Calculations on F6 Pd1 Tl2 (space group Fm-3m) with DFT (LDA) yield a mean electronic relative permittivity of 3.150, a long-wavelength refractive index (mean over directions) of 1.775 and a birefringence (extraordinary less ordinary index) of 0.000.

Calculations on Au1 Pt2 Zn3 (space group P4/mmm) with DFT-PBEsol yield a volume of 14.4 Å³/atom.

Calculations on BaSrAu4 (space group C2/m) with DFT (r2SCAN) yield a lattice constant a of 9.614 Å, a lattice constant b of 8.099 Å, a lattice constant c of 4.755 Å, a density of 10.42 g/cm³, a mean distance to the nearest neighbour of 2.974 Å and a mean distance from Ba to its 12 nearest neighbours of 3.448 Å.

With DFT-PBEsol, we obtain for Cd3 Mg1 S4 (space group P3m1) (-1.5% uniaxial strain along [0001]) a static dielectric constant of 8.7.

With DFT-PBEsol, we obtain for Al1 Hf1 Li1 Pd1 (space group F-43m) a lowest optical phonon at the zone centre (negative if imaginary) of 168.7 cm⁻¹, a mean electronic relative permittivity of 20.02, a long-wavelength refractive index (mean over directions) of 4.475 and a birefringence (extraordinary less ordinary index) of 0.000.

Calculations on Co4 Ga1 In5 Mn2 (space group I4/mmm) with HSEsol yield a calculated band gap of 0.00 eV.

Calculations on tetragonal SiS2 (space group I-42d) (+0.75% uniaxial strain along [110]) with PET-OMat-S (machine-learned potential) yield an energy relative to the unstrained cell of 0.117 meV/atom and a uniaxial stress, positive in tension of 0.198 GPa.

With hybrid DFT (HSE06), we obtain for C2 Cr1 Mo1 Nb1 V1 (space group P4mm) a volume of 11.3 Å³/atom.